When a Si vacancy with added 4 H near the interface of nitrided SiO2 on 4H-SiC(11-20) (2.2 Å into the 4H-SiC from interface 1) is calculated with DFT-HSE06 (remark: one site in one model; the defect moves or rebonds away from this site; not checked against measurements), the binding energy (positive if bound) relative to 4 separate atoms of interstitial H 6.8 Å into the 4H-SiC (Fermi level at the VBM of 4H-SiC) is 6.29 eV.